DFT results

ordered Ge1.5Sn1.5N4 (Imm2, no. 44) / PET-MAD-S 1.6 (machine-learned potential) / incompressibility: 201 GPa
Ta2S5 (C2/m, no. 12) / RPBE / incompressibility: 29 GPa
chalcopyrite LiInTe2 (I-42d) / DFT (PBEsol) / incompressibility: 26 GPa
Ca2TiSnO6 (Pmm2, no. 25) / MACE-MPA-0 (machine-learned potential) / incompressibility: 102 GPa
TiNb4C2N3 (R3m, no. 160) / PET-MAD-S 1.6 (machine-learned potential) / incompressibility: 247 GPa
ordered Ge0.125Si0.875 (Pmm2, no. 25) / DFT-LDA / incompressibility: 94 GPa
ordered Hf0.25Ti0.75N (Pm-3m, no. 221) / DFT (PBEsol) / incompressibility: 293 GPa
Au3Al (Pm-3m), on the lattice of Au3Mg / PET-OMAD-S (machine-learned potential) / incompressibility: 135 GPa